First-principles data

When the (111) Fe surface (space group Fm-3m) (9.8 Å film) is calculated with PBE (remark: doubtful), the density of states within about 0.2 eV of the Fermi level is 1.790 states/eV per atom.

When the (101) surface of Cu2TlTe2 (space group I4/mmm) (7.8 Å film) is calculated with r2SCAN, the density of states within about 0.2 eV of the Fermi level is 0.389 states/eV per atom.

When the (110) zincblende BiIn surface (19.3 Å film) is calculated with PBE (remark: doubtful), the density of states within about 0.2 eV of the Fermi level is 0.066 states/eV per atom.

We ran PBE+D3(BJ) on the (11-20) surface of Al2NP (space group R-3m) (4.7 Å film) and found that its density of states within about 0.2 eV of the Fermi level is 0.316 states/eV per atom.

When the (110) Ru2NbTi surface (space group P4/mmm) (6.5 Å film) is calculated with PBE (remark: doubtful), the density of states within about 0.2 eV of the Fermi level is 0.768 states/eV per atom.

We ran LDA on HfTe2 (space group P-3m1) and found that its density of states within about 0.2 eV of the Fermi level is 0.305 states/eV per atom and its mean Fermi velocity is 5.258 10⁵ m/s.

When the (10-10) HfN surface (space group P6_3/mmc) (8.1 Å film) is calculated with PBEsol, the density of states within about 0.2 eV of the Fermi level is 0.348 states/eV per atom.

When a (111) film of Rh (about 11 Å thick, with Pt for the outermost Rh) is calculated with r2SCAN, the density of states within about 0.2 eV of the Fermi level is 1.145 states/eV per atom.

We ran PBE on a (010)-oriented surface of güggenite (Cu2MgO3) (9.5 Å film) and found that its density of states within about 0.2 eV of the Fermi level is 0.443 states/eV per atom and its largest spin moment on one atom is 0.321 μB.

When the (10-10) ordered Zr0.5Ti0.5N surface (space group R-3m) (3.6 Å film) is calculated with PBEsol, the density of states within about 0.2 eV of the Fermi level is 0.707 states/eV per atom.

We ran PW91 on the (001) surface of PtPd2 (space group I4/mmm) (17.8 Å film) and found that its density of states within about 0.2 eV of the Fermi level is 2.070 states/eV per atom.

We ran PBE on CoPtAl2 (space group Pmc21) and found that its density of states within about 0.2 eV of the Fermi level is 0.594 states/eV per atom.